Calculated properties

Calculations on Ti2Ag in I4/mmm with HISS yield a DOS near EF (about ±0.4 eV) of 0.389 states/eV per atom.

Calculations on La8CoPd3 in R-3m with WC yield a DOS near EF (about ±0.4 eV) of 1.159 states/eV per atom.

With HISS, we obtain for the Ir_Co defect in CoPt3 in I4/mmm (on 1 of 8 sublattice sites) a DOS near EF (about ±0.4 eV) of 0.485 states/eV per atom, a spin polarisation of the electronic states near the Fermi level of -33.59 %, a total spin magnetic moment of the cell of 27.89 Bohr magnetons and a highest spin moment of any atom of 2.500 Bohr magnetons.

Calculations on the neutral Te_Sr defect (next to 2 Bi and 4 Te) in Sr4BiTe3 in Pm-3m (periodic cell with 32 atoms) with HSE06 hybrid DFT yield a DOS near EF (about ±0.4 eV) of 0.409 states/eV per atom.

With DFT (PBEsol), we obtain for the neutral S_Te defect (site 1 of 2) in Sn4AsTe2S in P2/m (periodic cell with 32 atoms) a DOS near EF (about ±0.4 eV) of 0.380 states/eV per atom.

Calculations on the As_Ge defect in Sc2Rh5B2Ge in P4/mbm (on 1 of 4 sublattice sites) with HSE06 hybrid DFT yield a DOS near EF (about ±0.4 eV) of 0.181 states/eV per atom.

With DFT-LDA, we obtain for a neutral Sn-on-Cu antisite in CoCuSn2 in P-6m2 (32-atom cell) a DOS near EF (about ±0.4 eV) of 0.735 states/eV per atom.

With DFT (PBEsol), we obtain for NbV3O8 in Pm a DOS near EF (about ±0.4 eV) of 0.344 states/eV per atom, a spin polarisation of the electronic states near the Fermi level of 66.51 % and a highest spin moment of any atom of 1.110 Bohr magnetons.

Calculations on the neutral Vac_Y defect (site 2 of 2) in Y8Si5As in I-4 (periodic cell with 28 atoms) with GAM yield a DOS near EF (about ±0.4 eV) of 0.499 states/eV per atom.

Calculations on VPt2Se4Te2 in C2/m with r2SCAN+D3(BJ) yield a DOS near EF (about ±0.4 eV) of 0.379 states/eV per atom, a spin polarisation of the electronic states near the Fermi level of 35.47 % and a highest spin moment of any atom of 1.776 Bohr magnetons.

With HSE06 hybrid DFT, we obtain for Ir2Co3PtAl2 in Pmmm a DOS near EF (about ±0.4 eV) of 0.246 states/eV per atom, a spin polarisation of the electronic states near the Fermi level of -24.58 % and a highest spin moment of any atom of 2.100 Bohr magnetons.

With r2SCAN+D4, we obtain for the neutral In_Yb defect in C15b YbCu4In (periodic cell with 24 atoms) a DOS near EF (about ±0.4 eV) of 0.391 states/eV per atom.